1. Ta2CuAl5 in P4/mmm, on the lattice of Mo2CuAl5: rSCAN theoretical energy gap 0.00 eV
2. CaLaRhCu in Amm2: DFT (r2SCAN) atomic volume 23.5 Å³/atom